With r2SCAN-D4//ωB97X-D3(BJ), we obtain for the gas-phase ion-pair formation e⁻ + SiH3(iPr-amd) → SiH3⁻ + iPr-amd⁺ (rearranged) + e⁻ (iPr-amd: N,N'-diisopropylacetamidinato) (remark: not checked against measurements) a thermochemical threshold energy at 0 K of 7.95 eV.
With PBE0-D3(BJ)//ωB97X-D3(BJ), we obtain for the gas-phase dissociative ionization e⁻ + Zr(MeCp)2Me(OMe) → Zr(MeCp)2(OMe)⁺ + CH3 + 2 e⁻ (remark: not checked against measurements) a thermochemical threshold energy at 0 K of 7.82 eV.
With ωB97M-V//ωB97X-D3(BJ), we obtain for the gas-phase ion-pair formation e⁻ + TeHF → TeH⁺ + F⁻ + e⁻ (remark: not checked against measurements) a thermochemical threshold energy at 0 K of 9.08 eV.
With B2GP-PLYP-D3(BJ)//ωB97X-D3(BJ), we obtain for the gas-phase electron-impact dissociative ionization VO(OH)3 + e⁻ → OH⁺ + VO(OH)2 + 2e⁻ (remark: not checked against measurements) a thermochemical threshold energy at 0 K of 17.30 eV.
With B2GP-PLYP-D3(BJ)//ωB97X-D3(BJ), we obtain for the gas-phase dissociative electron attachment e⁻ + c-C4H2F4 → C4H2F3⁻ (SMILES F[C]1C=CC1(F)F) + F (parent molecule: 3,3,4,4-tetrafluorocyclobutene) (remark: not checked against measurements) a thermochemical threshold energy at 0 K of 3.69 eV.
With PBE0-D3(BJ)//ωB97X-D3(BJ), we obtain for the electron-induced dipolar dissociation of gaseous GaBr3 into Br⁻ and GaBr2⁺ (remark: not checked against measurements) a thermochemical threshold energy at 0 K of 8.04 eV.
With B2GP-PLYP-D3(BJ)//ωB97X-D3(BJ), we obtain for the electron-induced dipolar dissociation of gaseous GeF2(OH)2 into GeF2(OH)⁺ and OH⁻ (remark: not checked against measurements) a thermochemical threshold energy at 0 K of 11.90 eV.
With PBE0-D3(BJ)//ωB97X-D3(BJ), we obtain for the gas-phase dissociative electron attachment e⁻ + IrOF2 → IrOF⁻ + F (remark: not checked against measurements) a thermochemical threshold energy at 0 K of 0.86 eV.
With ωB97M-V//ωB97X-D3(BJ), we obtain for the ionizing electron–In(O2CH)2 collision in the gas phase that yields the In(O2CH) cation, a neutral O2CH fragment and 2 free electrons (remark: not checked against measurements) a thermochemical threshold energy at 0 K of 11.32 eV.
Calculations on the electron-induced dipolar dissociation of gaseous FeOF into F⁻ and FeO⁺ with B2GP-PLYP-D3(BJ)//ωB97X-D3(BJ) (remark: not checked against measurements; a ground state's spin is unsure) yield a thermochemical threshold energy at 0 K of 10.19 eV.
Calculations on the gas-phase DEA channel HfCl(NH2)2 + e⁻ → HfCl(NH2)⁻ + NH2 with PBE0-D3(BJ)//ωB97X-D3(BJ) (remark: not checked against measurements) yield a thermochemical threshold energy at 0 K of 3.78 eV.
Calculations on the electron-induced dipolar dissociation of gaseous SnF(NH2)3 into F⁻ and Sn(NH2)3⁺ with ωB97M-V//ωB97X-D3(BJ) (remark: not checked against measurements; a structure keeps a stray imaginary mode) yield a thermochemical threshold energy at 0 K of 8.25 eV.